The initial uptake of bis(ethylcyclopentadienyl)ruthenium after the inhibitor acetic acid (100 Pa; a layer with a one-molecule gap in each cell wherever it stays, which leaves SiOCH with none) on bare Ru(0001) versus methylated amorphous SiO2 (a model of SiOCH), with 2.8 Si-CH3 and 1.4 OH per nm² (precursor at 10 Pa) was studied in transition-state theory on optB88-vdW//r2SCAN+rVV10 (no better than guessing on published processes) (remark: r2SCAN+rVV10 missed its lab check on sticking probabilities; first steps on ideal surfaces, not a film's selectivity; one patch of a glass that a learned potential made; the slab may have a lower form; this approach missed its lab check on selectivity; uptake on Ru(0001) is rough; uptake on SiOCH may be too high), where its lg of the substrate-to-substrate uptake rate ratio, Ru(0001) divided by SiOCH, T = 250 °C equals 6.2 and its lg of the substrate-to-substrate uptake rate ratio, Ru(0001) divided by SiOCH, T = 350 °C equals 4.4.